r²SCAN+rVV10//rev-vdW-DF2 run on reaction Al(N(CH3)2)2(CH3O)* → Al(N(CH3)2)2* + CH3O* on Al-terminated D023-ZrAl3(110) (remark: the same calculation in rev-vdW-DF2 missed its lab check) finished: forward activation barrier from the adsorbed reactant = 0.86 eV, saddle-point energy with respect to the gaseous reactant = -2.80 eV
PBEsol on HSE06 geometries run on bilayer of a-HfO2 on top of a-Al2O3, interstitial H (charge +1; 4.9 Å into the amorphous Al2O3 from the interface; nearest its centre are H at 0.0 Å, O at 1.0 Å and O at 1.4 Å) in a stack (remark: atoms' shifts narrowly missed their lab check; one small model of the interface) finished: defect-induced ΔE_B(O 1s) (initial state, one atom 2.6 Å from the defect center, higher of 2 distinct values there) = 0.73 eV, initial-state Al 2p BE with the defect minus that without it, for one atom 2.7 Å from the defect center = 0.43 eV, initial-state O 1s BE with the defect minus that without it, for one atom 2.8 Å from the defect center = 0.35 eV, initial-state Al 2p BE with the defect minus that without it, for one atom 2.8 Å from the defect center = 0.52 eV, initial-state O 1s BE with the defect minus that without it, for one atom 3.2 Å from the defect center = 0.35 eV, change in O 1s binding energy on introducing the defect (initial-state model, single-atom value, 3rd highest among 3 kinds of site 3.3 Å from the defect centre) = 0.04 eV
PBE0-D3(BJ) on r²SCAN+rVV10 geometries run on amorphous-phase Ta3N5, reaction Ta-N + H2S → Ta-SH + H-N of one molecule with one Ta-N bond, attack on the Ta of one TaN5 unit, at a 1.94 Å bond selected for a low-lying product, leaving N shared by 3 Ta at 100° and 102° to that bond (remark: a learned potential made the glass; the molecule falls apart with no barrier; the attacked bond doesn't fully break) finished: calculated supercell band gap at Γ in the product state = 2.97 eV
DFT-r2SCAN run on C (space group Fd-3m), Rh on C's site, net spin 1 μB at charge 0 and 0 μB at charge -1 (remark: the spin is unsure) finished: ΔQ in the one-dimensional configuration coordinate diagram (0/-1) = 2.09 amu^½ Å, max. atomic displacement, 0/-1 = 0.18 Å